Calculated properties

compound & case & theory & remark & result \\
\hline
the aqueous reaction HF + Ge(SiH3)2(OSiH3)2 → GeF(SiH3)(OSiH3)2 + SiH4 & undissociated molecules at 1 mol/L in pure water, no explicit solvent & ωB97M-V/C-PCM//B3LYP-D4 & checked against only a few measurements & G(products) − G(reactants) at 25 °C -69.5 kJ/mol \\
the aqueous reaction HF + SiF2(OH)(CH2SiH3) → SiH3(CH3) + SiF3(OH) & undissociated molecules at 1 mol/L in pure water, no explicit solvent & ωB97M-V/C-PCM//B3LYP-D4 & checked against only a few measurements & G(products) − G(reactants) at 25 °C -112.9 kJ/mol \\
the aqueous reaction HF + SiH2(OH)(SiH2OH) → SiH2F(OH) + SiH3(OH) & undissociated molecules at 1 mol/L in pure water, no explicit solvent & ωB97M-V/C-PCM//B3LYP-D4 & checked against only a few measurements & G(products) − G(reactants) at 25 °C -163.9 kJ/mol \\
process H$_2$O$_2$ + Si(OH)(AsH$_2$)(SiH$_3$)$_2$ → H$_2$O + Si(OH)(AsH$_2$)(SiH$_3$)(OSiH$_3$) in the aqueous phase & undissociated molecules at 1 mol/L in pure water, no explicit solvent & ωB97M-V/SMD//B3LYP-D4 & checked against only a few measurements & G(products) − G(reactants) at 25 °C -522.8 kJ/mol; reaction energy (electronic, no ZPE or thermal corrections) -540.4 kJ/mol \\